Simulation summary

Rb2TcBr2I4(001) surface (space group C2/m), film thickness 18.9 Å / TASK / electronic density of states near the Fermi level (within about 0.2 eV) 1.437 states/eV per atom
MgCd2Zn3O6 (space group Pm), Cd-site Hg (HgCd) (site 1 of 2), 1 out of 4 / optB88-vdW / computed widest band gap in the vicinity of the Fermi level 0.211 eV / computed occupied-unoccupied gap 0.211 eV
TiPd6In (space group P4/mmm), neutral In-on-Ti antisite defect (InTi), 32-atom simulation cell / r2SCAN / average outward displacement of the defect's nearest neighbors 0.051 Å / displacement d_max of the most displaced host atom 0.054 Å
V6FeIr (space group Pm-3) / AM05 / electronic density of states near the Fermi level (within about 0.4 eV) 0.822 states/eV per atom
Ni4Cu3Al(100) surface (space group I4/mmm), film thickness 7.2 Å / N12 / computed energy gap 0.00 eV
RuCo2PtAl4(11-20) surface (space group R-3m), film thickness 10.3 Å / HSE06 / work function φ 4.84 eV
RuRh3(10-10) surface (space group P63/mmc), film thickness 9.3 Å / PET-OMat-S (machine-learned potential) / surface energy per unit area 2.15 J/m²
Ca4Cu2S5O (space group C2/m) / r2SCAN / electronic density of states near the Fermi level (within about 0.4 eV) 0.098 states/eV per atom